Calculated properties

According to PET-OMAD-S (machine-learned potential), MoN in P63/mmc (+1.6% biaxial strain in the (0001) plane) has an energy relative to the unstrained cell of 8.940 meV/atom and a mean in-plane stress, positive in tension of 8.935 GPa.